DFT results

crystal  symmetry  method  remark  mixing enthalpy with respect to Pm-3m MgAu and Pm-3m MgAg [meV per atom]
cubic Mg4Ag3Au intermetallic  #229  WC  doubtful: it includes the strain energy of another functional's geometry  -4.200